First-principles data

Q: What does EAM (force field) give for MgTi3Fe8 [R3m]?
A: The arithmetic mean of the Voigt and Reuss shear moduli is 79.83 GPa, the E_Hill is 207.7 GPa, the C11 is 285.5 GPa, the C12 is 122.3 GPa, the C13 is 115.8 GPa and the C33 is 288.0 GPa.

Task: estimate the PET-OMAD-S (machine-learned potential) result for NbZr2Ru4Ge2Si2 [Immm].
Answer: arithmetic mean of the Voigt and Reuss shear moduli 81.18 GPa, E_Hill 213.2 GPa, Voigt-Reuss-Hill Poisson ratio ν_VRH 0.313, polycrystalline longitudinal sound velocity 5.888 km/s, transverse sound velocity vt of the polycrystalline aggregate 3.072 km/s and Debye temperature from elastic constants 410.8 K

Task: estimate the SevenNet-0 (machine-learned potential) result for CoPdSi [P4/nmm].
Answer: arithmetic mean of the Voigt and Reuss shear moduli 40.52 GPa, E_Hill 113.2 GPa, C11 211.3 GPa, C12 166.0 GPa, C13 149.1 GPa and C33 315.1 GPa

Q: What does MACE-MPA-0 (machine-learned potential) give for IrRu4Ag [P3m1] (on the lattice of IrCo4Ag)?
A: The arithmetic mean of the Voigt and Reuss shear moduli is 204.6 GPa, the E_Hill is 544.3 GPa, the C11 is 850.4 GPa, the C12 is 379.5 GPa, the C13 is 369.7 GPa and the C33 is 863.6 GPa.

Q: What does SevenNet-l3i5 (machine-learned potential) give for BaNiGe3 [I4mm]?
A: The arithmetic mean of the Voigt and Reuss shear moduli is 21.92 GPa, the E_Hill is 58.56 GPa, the C11 is 91.05 GPa, the C12 is 50.90 GPa, the C13 is 43.22 GPa and the C33 is 80.95 GPa.

Task: estimate the PET-OMat-S (machine-learned potential) result for LaAgInGa2 [Imm2].
Answer: arithmetic mean of the Voigt and Reuss shear moduli 29.97 GPa, E_Hill 77.93 GPa, Voigt-Reuss-Hill Poisson ratio ν_VRH 0.300, polycrystalline longitudinal sound velocity 3.792 km/s, transverse sound velocity vt of the polycrystalline aggregate 2.027 km/s and Debye temperature from elastic constants 237.7 K

Task: estimate the MACE-MPA-0 (machine-learned potential) result for LaIr3Ni2 [P6/mmm].
Answer: arithmetic mean of the Voigt and Reuss shear moduli 76.61 GPa, E_Hill 201.7 GPa, C11 268.0 GPa, C12 136.9 GPa, C13 130.7 GPa and C33 321.1 GPa

Q: What does EAM (force field) give for Fe3CoPt2Ni2 [Pmmm]?
A: The arithmetic mean of the Voigt and Reuss shear moduli is 46.07 GPa, the E_Hill is 127.3 GPa, the Voigt-Reuss-Hill Poisson ratio ν_VRH is 0.382, the polycrystalline longitudinal sound velocity is 4.304 km/s, the transverse sound velocity vt of the polycrystalline aggregate is 1.883 km/s and the Debye temperature from elastic constants is 278.6 K.

Q: What does PBEsol give for ordered NaBr0.5I0.5 [P4/mmm]?
A: The arithmetic mean of the Voigt and Reuss shear moduli is 10.56 GPa, the E_Hill is 26.84 GPa, the total-energy difference E − E_Imma is 5.86 meV atom⁻¹, the Voigt-Reuss-Hill Poisson ratio ν_VRH is 0.272 and the polycrystalline longitudinal sound velocity is 3.077 km/s.

Task: estimate the MACE-MPA-0 (machine-learned potential) result for WOs2Ni [P4/mmm] (in the WFe2Ni lattice).
Answer: arithmetic mean of the Voigt and Reuss shear moduli 276.0 GPa, E_Hill 738.1 GPa, C11 1039 GPa, C12 527.3 GPa, C13 672.3 GPa and C33 996.7 GPa

Q: What does SevenNet-0 (machine-learned potential) give for Mn4Fe5Si3 [Imm2]?
A: The arithmetic mean of the Voigt and Reuss shear moduli is 65.31 GPa, the E_Hill is 175.1 GPa, the Voigt-Reuss-Hill Poisson ratio ν_VRH is 0.340, the polycrystalline longitudinal sound velocity is 6.082 km/s, the transverse sound velocity vt of the polycrystalline aggregate is 2.992 km/s and the Debye temperature from elastic constants is 448.9 K.

Q: What does PET-OMAD-S (machine-learned potential) give for Ca2Ag [I4/mmm]?
A: The arithmetic mean of the Voigt and Reuss shear moduli is 13.78 GPa, the E_Hill is 35.50 GPa, the total-energy difference E − E_I4/mcm is 25.51 meV atom⁻¹, the Voigt-Reuss-Hill Poisson ratio ν_VRH is 0.288, the polycrystalline longitudinal sound velocity is 3.634 km/s and the transverse sound velocity vt of the polycrystalline aggregate is 1.983 km/s.